First-principles data

Formula & Space group & System & Method & Remark & Result \\
\hline
Cu$_{7}$S$_{5}$SeTe & R3m, no. 160 & - & GGA-PBEsol & - & density of states within about 0.4 eV of the Fermi level 0.741 states/eV per atom \\
LaY$_{2}$O$_{4}$ & Cmcm, no. 63 & +1.5% equibiaxial strain in (001) & GGA-PBEsol & doubtful: the average over energy may be far from the value at the Fermi level itself, and can even change the other way & density of states within about 0.4 eV of the Fermi level 0.271 states/eV per atom \\
Zr$_{3}$TiSb$_{2}$As$_{2}$ & P$\bar{3}$m1, no. 164 & P3m1 configuration, 5% heteroatomic pairs & HSE & doubtful: a label or description may not fit the structure that was computed & density of states within about 0.4 eV of the Fermi level 0.280 states/eV per atom \\
SnGeC$_{4}$ & P$\bar{3}$m1, no. 164 & - & r²SCAN & - & density of states within about 0.4 eV of the Fermi level 0.135 states/eV per atom \\
Mn2RuSn & F-43m & spins up-down-up-down & GGA-PBEsol & doubtful & density of states within about 0.4 eV of the Fermi level 1.090 states/eV per atom; energy relative to the parallel start -125.8 meV per Mn atom \\
Mo$_{5}$Ge$_{3}$ & I4/mcm, no. 140 & under uniaxial strain of -1.5% in the [110] direction & GGA-PBEsol & - & density of states within about 0.4 eV of the Fermi level 0.678 states/eV per atom; energy relative to the unstrained cell 3.458 meV/atom; uniaxial stress, positive in tension -5.004 GPa \\
VZnHgGa & Amm2, no. 38 & - & HISS & - & density of states within about 0.4 eV of the Fermi level 0.237 states/eV per atom \\
Mg$_{4}$Ir$_{8}$Al$_{3}$Si & Pm$\bar{3}$m, no. 221 & - & OFR2 & doubtful & density of states within about 0.4 eV of the Fermi level 0.251 states/eV per atom \\